Computed values

We ran PBEsol on the neutral point defect V_As in CuPt-ordered Ga2AsSb (R3m, rhombohedral) (28-site supercell, all Δμ = 0 relative to the elemental phases) and found that its defect formation enthalpy ΔH_f is 2.42 eV.
When a neutral O interstitial in W2C (Pbcn) (24-atom cell, W-rich) is calculated with PBEsol, the defect formation enthalpy ΔH_f is 0.16 eV.
When the neutral point defect Mo_W in a sheet of WMoS4 (36-site supercell, all Δμ = 0 relative to the elemental phases) is calculated with r²SCAN, the defect formation enthalpy ΔH_f is -0.20 eV.
We ran SevenNet-l3i5+D3(BJ) (machine-learned potential) on the neutral point defect V_Sr (next to 6 Sn) in SrInSn (P63/mmc, hexagonal) (36-site supercell, all Δμ = 0 relative to the elemental phases) and found that its defect formation enthalpy ΔH_f is 2.51 eV.
We ran rVV10 on the neutral point defect Sb_Te (site 1 of 4) in SnGeSb4Te8 (C2/m, monoclinic) (42-site supercell, all Δμ = 0 relative to the elemental phases) and found that its defect formation enthalpy ΔH_f is 0.45 eV.
We ran LDA on a neutral Al-on-Ga antisite in GaAl2 (C2/c) (36-atom cell, Ga-rich) (remark: doubtful: it includes the strain energy of another functional's geometry) and found that its defect formation enthalpy ΔH_f is -0.15 eV.
We ran r²SCAN+D3(BJ) on the neutral point defect V_Sb (site 3 of 3) in BiSb3SeTe5 (Cm, monoclinic) (30-site supercell, all Δμ = 0 relative to the elemental phases) (remark: doubtful: it includes the strain energy of another functional's geometry) and found that its defect formation enthalpy ΔH_f is 1.83 eV.
We ran BLYP on the neutral point defect V_Hf (site 1 of 2) in Hf3TiC4 (Cmmm, orthorhombic) (32-site supercell, all Δμ = 0 relative to the elemental phases) (remark: doubtful: it includes the strain energy of another functional's geometry) and found that its defect formation enthalpy ΔH_f is 8.21 eV.